First-principles data

Task: estimate the PBEsol + Boltzmann transport result for LiRhAl2 (space group Fm-3m) (remark: the same calculation in r2SCAN missed its lab check).
Answer: phonon-limited electrical resistivity at 295 K 8.30 micro-ohm cm, phonon-limited electrical resistivity at 373 K 10.8 micro-ohm cm and phonon-limited electrical resistivity at 673 K 20.3 micro-ohm cm

Q: What does PBEsol + Boltzmann transport give for Ga2LiPt (space group Fm-3m) (remark: the same calculation in r2SCAN missed its lab check)?
A: The phonon-limited electrical resistivity at 295 K is 9.69 micro-ohm cm, the phonon-limited electrical resistivity at 373 K is 12.4 micro-ohm cm and the phonon-limited electrical resistivity at 673 K is 22.9 micro-ohm cm.

Q: What does PBEsol + Boltzmann transport give for Ru2Si2Y (space group I4/mmm) (remark: the same calculation in r2SCAN missed its lab check)?
A: The phonon-limited electrical resistivity along a at 295 K is 18.5 micro-ohm cm, the ρ_c(295 K), phonon-limited is 10.5 micro-ohm cm and the ρ_ph,avg at 295 K (average over directions) is 14.7 micro-ohm cm.

Task: estimate the r²SCAN + Boltzmann transport with electron-phonon scattering result for β-Ta2H (space group C222) (axes a < b < c) (remark: this method missed its lab check).
Answer: phonon-limited electrical resistivity along a at 295 K 10.8 micro-ohm cm, phonon-limited electrical resistivity along b at 295 K 12.4 micro-ohm cm, ρ_c(295 K), phonon-limited 12.2 micro-ohm cm, resistivity due to phonon scattering at T = 295 K (1/σ_avg, with σ averaged over directions) 11.8 micro-ohm cm and carrier mean free path of the electrons at 295 K, as the ρλ product over the electron-phonon resistivity 7.77 nm

Q: What does PBEsol + Boltzmann transport with electron-phonon scattering give for CaHg2 (space group P6/mmm) (remark: the same calculation in r2SCAN missed its lab check)?
A: The phonon-limited electrical resistivity along a at 295 K is 32.6 micro-ohm cm, the ρ_c(295 K), phonon-limited is 17.8 micro-ohm cm, the resistivity due to phonon scattering at T = 295 K (1/σ_avg, with σ averaged over directions) is 25.5 micro-ohm cm and the carrier mean free path of the electrons at 295 K, as the ρλ product over the electron-phonon resistivity is 5.79 nm.

Task: estimate the RPBE + Boltzmann transport result for C14 Os2Sc (remark: the same calculation in r2SCAN missed its lab check; the mean free path is too short for Boltzmann transport to be reliable).
Answer: phonon-limited electrical resistivity along a at 295 K 105 micro-ohm cm, ρ_c(295 K), phonon-limited 35.9 micro-ohm cm and ρ_ph,avg at 295 K (average over directions) 63.9 micro-ohm cm

Q: What does RPBE + Boltzmann transport give for C15 Al2Ca (space group Fd-3m) (remark: the same calculation in r2SCAN missed its lab check)?
A: The phonon-limited electrical resistivity at 295 K is 10.7 micro-ohm cm, the phonon-limited electrical resistivity at 373 K is 14.0 micro-ohm cm and the phonon-limited electrical resistivity at 673 K is 26.7 micro-ohm cm.

Q: What does r²SCAN + Boltzmann transport give for AlNTi2 MAX phase (remark: this method missed its lab check)?
A: The phonon-limited electrical resistivity along a at 295 K is 15.7 micro-ohm cm, the ρ_c(295 K), phonon-limited is 23.8 micro-ohm cm and the ρ_ph,avg at 295 K (average over directions) is 17.7 micro-ohm cm.

Q: What does RPBE + Boltzmann transport give for BNi (space group Cmcm) (remark: the same calculation in r2SCAN missed its lab check)?
A: The phonon-limited electrical resistivity along a at 295 K is 13.4 micro-ohm cm, the phonon-limited electrical resistivity along b at 295 K is 10.7 micro-ohm cm, the ρ_c(295 K), phonon-limited is 9.46 micro-ohm cm and the ρ_ph,avg at 295 K (average over directions) is 11.0 micro-ohm cm.

Task: estimate the r²SCAN + Boltzmann transport result for hexagonal NiSb (remark: this method missed its lab check).
Answer: phonon-limited electrical resistivity along a at 295 K 7.63 micro-ohm cm, ρ_c(295 K), phonon-limited 9.87 micro-ohm cm and ρ_ph,avg at 295 K (average over directions) 8.25 micro-ohm cm

Task: estimate the r²SCAN+SOC + Boltzmann transport result for SrAg5 (space group P6/mmm) (remark: the same calculation in r2SCAN missed its lab check).
Answer: phonon-limited electrical resistivity along a at 295 K 10.4 micro-ohm cm, ρ_c(295 K), phonon-limited 4.73 micro-ohm cm and ρ_ph,avg at 295 K (average over directions) 7.45 micro-ohm cm

Q: What does RPBE + Boltzmann transport give for ScCu2 (space group I4/mmm) (remark: the same calculation in r2SCAN missed its lab check)?
A: The phonon-limited electrical resistivity along a at 295 K is 11.9 micro-ohm cm, the ρ_c(295 K), phonon-limited is 12.8 micro-ohm cm and the ρ_ph,avg at 295 K (average over directions) is 12.2 micro-ohm cm.